Simulation summary

antipolar Pbca-Hf0.5Zr0.5O2 with 6.25% of the host cations replaced by silicon, in-plane lattice fixed to the polar phase's (001) plane at +2% biaxial strain, most stable orientation of this phase, one Hf15Zr15Si2O64 special quasirandom structure
functional: PBEsol
remark: not checked against measurements
calculated band gap (counting any defect levels): 3.6 eV

one Au atom on free-standing graphene with a divacancy whose 4 rim atoms are replaced by N and O in turn, where it lands, in a periodic sheet of 70 atoms
functional: r2SCAN+rVV10
electron work function at the surface on the atom's side: 4.44 eV

the reaction SiI2* → SiI* + I* on Ni-terminated δ-Ni2Si(100) (axes b < a < c)
functional: optB88-vdW//rev-vdW-DF2
remark: not checked against measurements; a bond is so stretched that an adsorbate may be little more than its pieces
reaction energy with each species adsorbed separately: -0.34 eV

Al(110) surface carrying 13.3 adsorbed bromine atoms per nm², with no termination before adsorption, reaction HBr(g) → Br(surface) + 1/2 H2(g), 0.90 nm² surface cell
functional: RPBE//r2SCAN+rVV10
remark: r2SCAN+rVV10 missed its lab check; a rebuilt layer, which a real surface needn't reach
mean ΔE_rxn from zero up to this coverage: -1.03 eV

clean (100)-oriented TiN surface, reaction [C5H7O2]* + Mo(C6H6)2 → [C5H7O2]Mo(C6H6)* + C6H6 at a full inhibitor layer of acetylacetone (enol) (bound by Hacac → C5H7O2* + ½ H2; 3.4 per nm²), 1.78 nm² supercell
functional: optB88-vdW//r2SCAN+rVV10
remark: not checked against measurements; a higher saddle may lie on the way; a spectator ligand has slipped on or left its metal; a structure isn't fully relaxed; an unconfirmed saddle
energy of the transition state with respect to the separated reactants: 3.25 eV

tetragonal P42/nmc HfO2 with Sr substituting 3.12% of the cation sites and charge-compensating vacancies on 1.56% of the O sites, relaxed lattice parameters and positions (zero stress), one Hf31SrO63 SQS, no configurational averaging
functional: r²SCAN
remark: the same calculation in r2SCAN+rVV10 missed its lab check; the tetragonal cell is distorted, and is tetragonal only on average
energy relative to the polar orthorhombic Pca2_1 phase: 43.6 meV per formula unit

intermetallic Y5Ni2Bi (space group I4/mcm, No. 140), DFT-r2SCAN optimised crystal structure
functional: HSE06
product of bulk resistivity and electron mean free path for current along a, with constant mean free path: 32.0 ×10⁻¹⁶ Ω m²
ρ₀λ product along c (constant mean free path approximation): 32.7 ×10⁻¹⁶ Ω m²
ρ·λ (constant-MFP model, with ρ taken as 3/Tr σ): 32.3 ×10⁻¹⁶ Ω m²

HCHO(ads) → HCO(ads) + H(ads) on the Mo(321) surface
functional: harmonic transition-state theory on r2SCAN+rVV10//rev-vdW-DF2
remark: the same calculation in rev-vdW-DF2 missed its lab check on barriers
log10 of the forward rate coefficient in s⁻¹ at 200 °C: 8.7
log10 of the forward rate coefficient in s⁻¹ at 300 °C: 9.5
log10 of the forward rate coefficient in s⁻¹ at 400 °C: 10.1
log10 of the reverse rate constant in s⁻¹ at 300 °C, per site at unit coverages: 4.4
log10 of the reactive sticking coefficient at 300 °C: 0.0

Cu (space group Fm-3m), (335) surface, unreconstructed, vicinal to (111)
functional: r2SCAN+rVV10 on rescaled PBEsol geometries
remark: not checked against measurements
surface energy: 2.0 J m-2
measured: Cu (Fm-3m): mean surface energy = 1.67 J/m² (near melting point)

a-SiO_x with x = 1.5 (simulation cell: Si44O66), reaction Si-Si + HF → Si-F + H-Si of one molecule with one Si-Si bond, site-averaged over 3 representative bonds
functional: r2SCAN on r2SCAN+rVV10 geometries
remark: the same calculation in r2SCAN+rVV10 missed its lab check on reaction energies; the glass is a bond-switching model
reaction energy ΔE referenced to the isolated molecule and the bare glass, negative if favorable: -0.62 eV

reaction Al(Me-amd)* → Al* + Me-amd* on Al-terminated θ-CuAl2(001) precovered with 10.9 Al per nm², 1.46 nm² cell, Me-amd: N,N'-dimethylacetamidinate
functional: harmonic transition-state theory on r2SCAN+rVV10//rev-vdW-DF2
remark: the same calculation in rev-vdW-DF2 missed its lab check on clean surfaces' barriers; an adsorbed state may be short-lived; the saddle has no imaginary mode on a rigid slab; the surface itself rearranges
log10 of the reverse rate constant in s⁻¹ at 300 °C, per site at unit coverages: 7.7

V_O defect in the interface region of a-SiO2 on a-InGaZnO4, 2-coordinated site (all Si) in amorphous SiO2, 3.0 Å away from interface 2
functional: TASK
remark: one site in one model; one charge is only metastable; not converged with the cell's size; the same calculation in HSE06 missed its lab check
(+2/+1) charge transition level above the VBM of amorphous InGaZnO4: 4.88 eV
(+2/0) charge transition level above the VBM of amorphous InGaZnO4: 3.32 eV